{"formula": "h-boron nitride", "case": "complex of a carbon-on-boron substitution and a carbon-on-nitrogen substitution, at the measured lattice, charge -1, spin 1/2, about C2v symmetry, nucleus: B with 3 N at 1.44 to 1.45 Å, 2.49 Å from the atom with the most spin, mean of 2 alike", "xc": "DFT-HSE06", "quadrupole coupling eQVzz/h of ¹¹B [MHz]": 3.42, "field-gradient asymmetry η": 0.05, "net spin on the atom (in its Voronoi cell) [electrons]": 0.037, "net s spin on the atom (in its PAW sphere) [electrons]": 0.002, "net p spin on the atom (in its PAW sphere) [electrons]": 0.021}